{"formula": "AlMe2Cl adsorbed on bare TiN(111), ending in Ti", "case": "1.08 intact molecules per nm²", "xc": "rev-vdW-DF2", "remark": "the program warned about an electronic state; may include a change of the slab's magnetic state; at best metastable, as a reacted form is lower in r2SCAN+rVV10", "shortest interfacial Al-Ti bond, adsorbate Al to substrate Ti [Å]": 2.65}
{"formula": "AlI3 adsorbed on Al-terminated Al3Ti(110)", "xc": "rev-vdW-DF2", "remark": "some starts fell apart, so it may be short-lived", "nearest-neighbour Al_ads–Ti_surf distance [Å]": 2.65, "nearest-neighbor distance from adsorbate Al to surface Al [Å]": 2.87, "nearest-neighbour I_ads–Al_surf distance [Å]": 2.81, "longest Al–I bond in the adsorbed species [Å]": 2.85}
{"formula": "AlCl4 adsorbed on Al-terminated γ-TiAl(110)", "xc": "rev-vdW-DF2", "nearest-neighbour Al_ads–Ti_surf distance [Å]": 2.79, "nearest-neighbor distance from adsorbate Al to surface Al [Å]": 2.90, "nearest-neighbour Cl_ads–Al_surf distance [Å]": 2.35, "longest Al–Cl bond in the adsorbed species [Å]": 2.44}
{"formula": "AlCl3(ads) on clean Ti(0001)", "case": "0.84 intact molecules per nm²", "xc": "r2SCAN+rVV10", "remark": "may include a change of the slab's magnetic state; the slab's magnetism is unchecked; the slab's magnetism is probably much exaggerated; at best metastable, as a reacted form is lower in r2SCAN+rVV10", "shortest interfacial Al-Ti bond, adsorbate Al to substrate Ti [Å]": 2.48, "shortest interfacial Cl-Ti bond, adsorbate Cl to substrate Ti [Å]": 2.50, "largest-magnitude change in Al-Cl bond length on adsorption (signed) [Å]": 0.244}